Calculated properties

[r²SCAN] 6H-perovskite NaBa3Ir2O9: conduction-band density-of-states effective mass = 12 m_e, effective density of states for electrons at T = 300 K = 1e+21 cm⁻³, E(next same-spin CB) − E(lowest CB) = 0.00 eV, hole effective mass = 4.2 m_e, density-of-states mass md* for holes = 4.7 m_e, hole effective density of states (Nv) at 300 K = 2.6e+20 cm⁻³
[r²SCAN] Rb3CmV2O8 (P-3m1): conduction-band density-of-states effective mass = 2.6 m_e, effective density of states for electrons at T = 300 K = 1.1e+20 cm⁻³, E(next same-spin CB) − E(lowest CB) = 0.00 eV, hole effective mass = 10 m_e, density-of-states mass md* for holes = 11 m_e, hole effective density of states (Nv) at 300 K = 8.8e+20 cm⁻³
[r²SCAN] BaGeRuO6 (P312): conduction-band density-of-states effective mass = 5.7 m_e, effective density of states for electrons at T = 300 K = 3.4e+20 cm⁻³, E(next same-spin CB) − E(lowest CB) = 0.23 eV, hole effective mass = 5.2 m_e, density-of-states mass md* for holes = 4.2 m_e, hole effective density of states (Nv) at 300 K = 2.1e+20 cm⁻³
[r²SCAN] As1 La2 Li1 O6 (C2/m): conduction-band density-of-states effective mass = 0.79 m_e, effective density of states for electrons at T = 300 K = 1.8e+19 cm⁻³, energy separation between the two lowest conduction bands = 0.29 eV, hole effective mass = 1.9 m_e, density-of-states mass md* for holes = 3.9 m_e, hole effective density of states (Nv) at 300 K = 1.9e+20 cm⁻³
[r²SCAN] CaCuP2O7 (P-1): conduction-band density-of-states effective mass = 19 m_e, effective density of states for electrons at T = 300 K = 2.1e+21 cm⁻³, E(next same-spin CB) − E(lowest CB) = 0.00 eV, hole effective mass = 36 m_e, density-of-states mass md* for holes = 13 m_e, hole effective density of states (Nv) at 300 K = 1.2e+21 cm⁻³
[r2SCAN+U] Au2 Co1 In1 O6 (C2/c): conduction-band density-of-states effective mass = 2.4 m_e, effective density of states for electrons at T = 300 K = 9.2e+19 cm⁻³, energy separation between the two lowest conduction bands = 0.20 eV, hole effective mass = 2.3 m_e, density-of-states mass md* for holes = 4.2 m_e, hole effective density of states (Nv) at 300 K = 2.2e+20 cm⁻³
[r2SCAN+rVV10] Ce1 In1 Se2 (R-3m): conduction-band density-of-states effective mass = 15 m_e, effective density of states for electrons at T = 300 K = 1.5e+21 cm⁻³, E(next same-spin CB) − E(lowest CB) = 0.00 eV, density-of-states mass md* for holes = 25 m_e, hole effective density of states (Nv) at 300 K = 3.2e+21 cm⁻³, ΔE to next VB (same spin) = 0.00 eV
[r2SCAN+rVV10] Cl4 Cs1 O1 Ta1 (C2): conduction-band density-of-states effective mass = 2.7 m_e, effective density of states for electrons at T = 300 K = 1.1e+20 cm⁻³, energy separation between the two lowest conduction bands = 0.27 eV, hole effective mass = 2.3 m_e, density-of-states mass md* for holes = 4.4 m_e, hole effective density of states (Nv) at 300 K = 2.3e+20 cm⁻³
[r²SCAN] beta-Cu2As2O7: conduction-band density-of-states effective mass = 3.7 m_e, effective density of states for electrons at T = 300 K = 1.8e+20 cm⁻³, E(next same-spin CB) − E(lowest CB) = 1.42 eV, hole effective mass = 2.5 m_e, density-of-states mass md* for holes = 4.8 m_e, hole effective density of states (Nv) at 300 K = 2.7e+20 cm⁻³
[r²SCAN] MgIn2O4 (Imma): conduction-band density-of-states effective mass = 0.25 m_e, effective density of states for electrons at T = 300 K = 3e+18 cm⁻³, energy separation between the two lowest conduction bands = 2.99 eV, hole effective mass = 3.2 m_e, density-of-states mass md* for holes = 3.6 m_e, hole effective density of states (Nv) at 300 K = 1.7e+20 cm⁻³
[r2SCAN+U] Mg1 O20 P4 V4 (P-1): conduction-band density-of-states effective mass = 4.5 m_e, effective density of states for electrons at T = 300 K = 2.4e+20 cm⁻³, E(next same-spin CB) − E(lowest CB) = 0.10 eV, exchange splitting between the conduction band minima of the two spin channels = 0.37 eV, hole effective mass = 2.9 m_e, density-of-states mass md* for holes = 2.4 m_e
[r2SCAN+rVV10] Au1 Cs1 Se3 Sn1 (C2/m): conduction-band density-of-states effective mass = 0.75 m_e, effective density of states for electrons at T = 300 K = 1.6e+19 cm⁻³, energy separation between the two lowest conduction bands = 0.04 eV, hole effective mass = 0.90 m_e, density-of-states mass md* for holes = 2.4 m_e, hole effective density of states (Nv) at 300 K = 9.6e+19 cm⁻³